{"formula": "intermediate of the gas-phase silylation Cu(dmap)2 + SiHCl3 → Cu(SiCl3)(dmap) + Hdmap", "case": "doublet, whose only reacting bonds are the old Cu-O and the new H-O; Hdmap: 1-dimethylamino-2-propanol, dmap: 1-dimethylamino-2-propoxide", "xc": "ωB97M-V//ωB97X-D3(BJ)", "remark": "not checked against measurements", "relative enthalpy ΔH at 298 K (isolated reactants taken as zero) [kJ mol⁻¹]": 12.7}
{"formula": "a-SiC:H (42 at.% H, Si40C44H60)", "case": "reaction Si-C + H2S → Si-SH + H-C of one molecule with one Si-C bond, at one typical 1.9 Å bond of the attacked SiC4 unit, leaving-group C attached to 2 H and 2 Si, its other bonds at 106°, 108° and 109° to this one", "xc": "PBE0-D3(BJ) on r²SCAN+rVV10 geometries", "remark": "barely checked against measurements; the glass is a bond-switching model; other bonds change too; probably about 0.2 eV too low, to judge by coupled cluster on molecules; the highest of 2 saddles", "E_TS (vs. free gas + empty glass) [eV]": 3.43, "activation energy relative to the molecule's lowest-energy state next to the bond [eV]": 3.16}
{"formula": "pristine Pt(111)", "case": "ordered monolayer of the phosphonic acid C12H27O3P (R-PO(OH)2 → RPO3H* + ½ H2, R = dodecyl)", "xc": "BEEF-vdW on rev-vdW-DF2 geometries", "remark": "this kind of calculation missed its lab check; at one density or more, includes a rearrangement of the surface", "molecular areal density of lowest energy per molecule (candidates 3.75, 4.28 and 5) [molecules/nm²]": 3.75}
{"formula": "interstitial Ag in amorphous Zr2Al2O7", "case": "q = +1 e, Fermi level in mid-gap, arithmetic mean over the global-minimum sites of the cells", "xc": "DD-PBE0 on r²SCAN geometries", "remark": "not checked against measurements; a learned potential made the glass", "solution energy referenced to the isolated Ag atom [eV]": -0.79}